Simulation summary

compound; space group; system; functional; remark; result
reaction Rh(Me-amd)(CO)* → Rh(CO)* + Me-amd* on Al/Rh-terminated RhAl(110); -; Me-amd: N,N'-dimethylacetamidinate; rev-vdW-DF2; this method puts whole depositions too far uphill; ΔE_rxn (species adsorbed separately) 0.37 eV
CaAl2; Fd-3m, #227; chemical (antisite) disorder, S_LRO = 0.01, versus 1 for the ordered crystal and 0 for random site occupancy; PBEsol; "the lattice partly rebuilt itself on relaxing; a cell changed shape, which a film might not allow"; "d_min(Ca–Ca) 3.13 angstrom; minimum interatomic distance r_min for Ca-Al pairs 2.86 angstrom; d_min(Al–Al) 2.53 angstrom"
Ru(0001) (clean surface); -; "reaction HfCp(NMe2)3 → Hf(C5H5)(NMe2)2* + NMe2* (HfCp(NMe2)3 = (cyclopentadienyl)tris(dimethylamido)hafnium) at a full inhibitor layer of methanesulfonic acid (bound by MeSO3H → CH3SO3* + ½ H2; 5.7 per nm²), less one molecule per cell,, 1.57 nm² supercell, gas pressure 10 Pa"; transition-state theory on optB88-vdW//r²SCAN+rVV10; "not checked against measurements; a structure isn't fully relaxed; from a constrained structure, not a true saddle; the inhibitors move aside, over an unknown barrier; with estimated vibrations"; log10 of the first-order rate constant for reaction of the adsorbed species, in s⁻¹, at 250 °C -25.5
the gas-phase dissociation Al(OEt)2 → Al(OEt) + OEt; -; -; PBE0-D3(BJ)//ωB97X-D3(BJ); "not checked against measurements; a structure keeps a stray imaginary mode"; bond dissociation energy (BDE) at 0 K 2.61 eV
H interstitial in low-density amorphous InGaZnO4 (4.75 g/cm³); -; 168-atom model no. 7, E_F = E_CBM, chemical potential from ½H2; HSE06; "a learned potential made the glass; the activation energy is too high, to judge by measurements"; formation plus migration energy for long-range diffusion, from the lowest-energy site, charge state +1 0.65 eV
H interstitial in amorphous In-Ga-Zn-O (In:Ga:Zn = 2:1:3); -; 162-atom model no. 3, E_F = E_CBM, chemical potential from ½H2; DD-PBE0; "a learned potential made the glass; not checked against measurements; includes a lasting rearrangement of the glass"; minimum formation energy across sites in the -1 charge state (O–H configuration with two electrons trapped nearby) -0.12 eV
gaseous HfH2Cl; -; name: chlorodihydridohafnium; ωB97X-D3(BJ); -; ZPE 0.280 eV
amorphous In-Ga oxide (In:Ga = 2:1); -; "In atom (neighbours O at 2.12, 2.14, 2.15, 2.16 and 2.25 Å; nearest metal In at 3.21 Å; 4.45 Å from the defect) at an O vacancy (charge +1; the missing O was bonded to 2 In and 1 Ga; nearest metals In at 1.8 Å, In at 2.1 Å, Ga at 2.6 Å, Ga at 3.2 Å and Ga at 3.4 Å)"; LAK on r²SCAN geometries; "a learned potential made the glass; this form is never the stable one in HSE06"; "integrated s spin density within the atom's PAW sphere 0.002 electrons; α minus β p-electron population in the atom's PAW sphere -0.001 electrons; d-orbital spin population in the atom's PAW sphere 0.001 electrons"
molybdenum (110) surface (bcc) with one chemisorbed or physisorbed silicon atom per cell; -; slab supercell with a 112 Å² surface area per side; PBEsol + Boltzmann transport; the same calculation in r2SCAN missed its lab check; "diffusivity of surface scattering, 1 - p (0 if perfectly specular) 0.360; direction-averaged (ρ − ρ_bulk)·d per surface of a thick film 3.69 μΩ cm nm; one surface's contribution to (ρ − ρ_0)d in a thick film with current along [001] 4.42 μΩ cm nm; one surface's contribution to (ρ − ρ_0)d in a thick film with current along [1-10] 2.95 μΩ cm nm; defect cross-section for diffuse scattering 28.3 Å²; added resistivity × thickness versus the clean surface, scaled to one defect per nm² 2.90 μΩ cm nm"
wurtzite GaN; -; F_i–F_i complex, charge state -1, total spin 1/2, point group approx. Cs; r²SCAN on HSE06 geometries; -; "integrated spin density summed over all F sites 0.07 electrons; integrated spin density summed over all Ga sites -0.01 electrons; integrated spin density summed over all N sites 0.94 electrons"
zincblende AlAs; -; Se_As, charge state +1, free-carrier scattering neglected, defect concentration 1 × 10²⁰ cm⁻³, T = 300 K, RTA; PBEsol (partly with r²SCAN force constants) + T-matrix and Boltzmann transport; "the same calculation in r2SCAN missed its lab check on dopants that give free carriers; the defect's scattering is probably a little low; the change in the bonds probably reaches beyond the atoms calculated"; "frequency below which phonons contribute 50% of κ_L 2.0 THz; cutoff phonon mean free path for 50% accumulation of κ_lat 300 nm"
gas-phase dissociative ionization e⁻ + TeMe(SiH3) → Te(SiH3) + CH3⁺ + 2 e⁻; -; -; ωB97M-V//ωB97X-D3(BJ); not checked against measurements; thermochemical threshold at 0 K 11.90 eV
fully H-covered 4H-SiC(0001) (one adatom on each surface Si site); -; "O atom (in OH; bonded to H, and to Si of the surface; donating an H bond to O) of reacted O2 (split into 2 × OH (with H from the slab, on Si)), at a coverage of 1.02/nm²"; r²SCAN on r²SCAN+rVV10 geometries; other products may be lower; "Bader atomic charge q(O) in the electronic ground state -1.47 e; q_Bader(O) with the core hole (hole charge included) -0.86 e; increase in the adsorbate's Bader electron population with the core hole (an overestimate of the charge transfer) 0.21"
O interstitial in amorphous In-Ga-Zn-O (In:Ga:Zn = 2:3:1); -; site with a peroxide configuration at q = 0, O–Ga and O–In bonds of 1.94 and 2.12 Å on one O and 2.00 and 2.61 Å on the other, respectively, E_F at the CBM, referenced to ½O2; DD-PBE0; "a learned potential made the glass; not checked against measurements, and a related check on crystals missed; a single hole may be bound too weakly; one site in one model; includes a lasting rearrangement of the glass"; formation energy in charge state -1 -0.36 eV
two H trapped at one O vacancy in amorphous In–Zn–O with an In:Zn cation ratio of 5:1; -; -; HISS; "a learned potential made the glass; not checked against measurements"; "site-to-site variation (standard deviation) of the reaction energy per H, vacancy (q = +2) filled from H2 gas to give the filled vacancy (q = 0), Fermi level at CBM 0.24 eV; site-to-site variation (standard deviation) of the reaction energy per H, vacancy (q = 0) filled from H2 gas to give the filled vacancy (q = 0), Fermi level at CBM 0.62 eV"
2×1-reconstructed Ge(100) with both atoms of each dimer terminated by one H apiece; -; reaction PCl3 → PCl2* + Cl*, surface cell area 1.28 nm²; rev-vdW-DF2//r²SCAN+rVV10; "not checked against measurements; other bonds change too"; reaction energy with the products still adsorbed, referenced to the separated reactants 0.06 eV